DFT results

Cs2LiNiBr6 (P-3m1)
functional: r2SCAN+U+rVV10
Cs-site V_zz: 4.32 ×10²¹ V/m²
Cs-site field-gradient asymmetry parameter: 0.00
magnitude of the Cs quadrupole coupling constant: 0.358 MHz
highest nuclear quadrupole resonance frequency of cesium: 0.077 MHz
Li-site V_zz: 0.02 ×10²¹ V/m²
Ni-site V_zz: -0.02 ×10²¹ V/m²